Calculated properties

crystal; space group; theory; bulk modulus K [GPa]
trigonal Mo1 N2 Ta1; P3m1, trigonal; PET-OMat-S (machine-learned potential); 241